DFT results

HSE06 on r2SCAN geometries run on amorphous InGaZnO4 quenched at 270 K/ps, O atom (bonded to 1 In and 2 Ga; to 2 Ga without the defect; 2.81 Å from the defect) at an O vacancy holding one H (charge +1; as H on metal; the missing O was bonded to 1 In and 2 Ga; nearest metals Ga at 1.8 Å, Ga at 2.0 Å, In at 2.5 Å, In at 3.2 Å and Zn at 3.2 Å) (remark: such values missed their lab check; a learned potential made the glass; includes a lasting rearrangement of the glass) finished: quadrupole coupling C_Q of ¹⁷O = 5.50 MHz
HSE06 on r2SCAN geometries run on non-crystalline In-Ga oxide of metal composition In:Ga = 2:1, O atom (bonded to 3 In and 1 Ga; 3.58 Å from the defect) at interstitial H (charge -1; as a hydroxyl; nearest metals Ga at 2.4 Å, In at 2.6 Å, In at 2.6 Å, Ga at 2.8 Å and In at 2.9 Å) (remark: such values missed their lab check; a learned potential made the glass; metals trap two of the electrons, and in HSE06 such forms are almost never as stable as charge +1) finished: quadrupole coupling C_Q of ¹⁷O = -2.91 MHz
HSE06 on r2SCAN geometries run on non-crystalline Ga-Zn oxide of metal composition Ga:Zn = 1:2, O atom (bonded to 1 Ga and 3 Zn; 3.64 Å from the defect) at interstitial H (charge +1; as a hydroxyl; nearest metals Zn at 2.5 Å, Zn at 2.5 Å, Zn at 2.5 Å, Zn at 2.9 Å and Ga at 2.9 Å) (remark: such values missed their lab check; a learned potential made the glass) finished: quadrupole coupling C_Q of ¹⁷O = 1.68 MHz
DFT (r2SCAN) run on amorphous In-Ga-Zn oxide (In:Ga:Zn = 1:2:1), O atom (bonded to 2 In and 2 Ga at 2.04 to 2.19 Å), defect-free, quenched sample 2 (remark: such values missed their lab check; a learned potential made the glass) finished: quadrupole coupling C_Q of ¹⁷O = -2.30 MHz, field-gradient asymmetry η = 0.54